Computed values

formula	symmetry	theory	remark	result
Zr5YN4	C2/m, #12	r2SCAN	metallic, and in good metals electrons carry most of the heat	Pugh's ductility index (B/G) 1.70; longitudinal wave speed c_L 6.94 km s⁻¹; v_t 3.99 km s⁻¹; average sound velocity 4.43 km s⁻¹; Debye temperature 533 K; minimum lattice thermal conductivity 1.4 W/(m K)
Ti3Zr4	P63/m, #176	r2SCAN	-	unscreened Drude plasma energy 2.56 eV; minimum unscreened ħω_p over polarizations 2.18 eV; ħω of the lowest plasmon 9.39 eV; plasmonic quality factor −ε_1/ε_2 at 633 nm 0.05; fraction of incident sunlight absorbed by an opaque specimen 37 %; daylight transmittance of a 10 nm film 16 %
α-BiMn	-	r2SCAN	-	elastic tensor component C11 86.9 GPa; elastic tensor component C12 43.2 GPa; elastic tensor component C13 34.8 GPa; elastic tensor component C33 57.9 GPa; elastic tensor component C44 38.2 GPa
Ga3MnSr	I-4m2, #119	r2SCAN	-	ΔE_f -0.4 eV/atom
CuHf3Si3	C2/m, #12	r2SCAN	-	elastic tensor component C11 306 GPa; elastic tensor component C12 109 GPa; elastic tensor component C13 74.8 GPa; elastic tensor component C22 252 GPa; elastic tensor component C23 122 GPa; elastic tensor component C33 294 GPa
PdK2F4	C2/m, #12	r2SCAN shifted to the HSE06 gap	-	refractive index in the long-wavelength limit 1.53; high-frequency dielectric constant 2.33; index of refraction at 589 nm 1.54; long-wavelength birefringence 0.083; 589 nm birefringence 0.089; V-number 52
Y2NiSe	Cmcm	r2SCAN	-	average net Bader charge per Y atom 1.60 e; average net Bader charge per Ni atom -1.63 e; average net Bader charge per Se atom -1.58 e
TaPtSe5	Cmcm	r2SCAN+rVV10	-	absorptive part of the interband relative permittivity at 0.5 eV 20; absorptive part of the interband relative permittivity at 0.75 eV 17; absorptive part of the interband relative permittivity at 1 eV 18; absorptive part of the interband relative permittivity at 1.25 eV 18; absorptive part of the interband relative permittivity at 1.5 eV 12; absorptive part of the interband relative permittivity at 2 eV 12
KCu2VBr8	P-1	HSE06	-	computed direct band gap 0.60 eV
Hf4C2PS	P-6m2, #187	r2SCAN	-	principal EFG component V_zz at the C site 0.34 ×10²¹ V/m²; asymmetry parameter η of the C EFG tensor 0.00; principal EFG component V_zz at the P site 0.07 ×10²¹ V/m²; asymmetry parameter η of the P EFG tensor 0.00; principal EFG component V_zz at the S site 2.80 ×10²¹ V/m²; asymmetry parameter η of the S EFG tensor 0.00
Cu2Ti3Zr2	R3m, #160	r2SCAN	-	mean Bader atomic volume of zirconium 17.2 Å3; mean Bader atomic volume of titanium 15.6 Å3; mean Bader atomic volume of copper 20.1 Å3
C18H36N8O8S2	P-1	HSE06	-	computed energy band gap 4.4 eV
Mg2Au3Ga2	C2/m	r2SCAN	-	C_abs/V of a small sphere in water (400–700 nm) 12 μm²/μm³; C_abs/V of a small sphere in water (700–1350 nm) 4.0 μm²/μm³
SnZn4Mg	F-43m, #216	r2SCAN	-	ΔE_f 0.0 eV/atom
Co2MgSrGe2	P-3m1, #164	r2SCAN	-	orbital-resolved DOS at E_F for Sr 4d (eV⁻¹ per Sr atom) 0.31; orbital-resolved DOS at E_F for Co 3d (eV⁻¹ per Co atom) 0.87; orbital-resolved DOS at E_F for Ge 4s (eV⁻¹ per Ge atom) 0.025; orbital-resolved DOS at E_F for Ge 4p (eV⁻¹ per Ge atom) 0.32
Ti6P2O	C2/m, #12	r2SCAN	-	elastic tensor component C44 112 GPa; elastic tensor component C55 104 GPa; elastic tensor component C66 113 GPa; elastic tensor component C15 -1.1 GPa; elastic tensor component C25 4.2 GPa; elastic tensor component C35 -11.2 GPa